DFT results

Q: What does RPBE give for Ru self-diffusion along the coincidence interface of Ru(0001) with N-terminated WC-type TaN(0001) (matched at 16:13 surface cells, rotated by 13.9°, TaN strained by 2.2% and 2.2%) (remark: the same calculation in r2SCAN missed its lab check; an idealized interface)?
A: The energy of formation of a Ru vacancy is 0.42 eV and the Ru self-interstitial formation energy is 4.69 eV.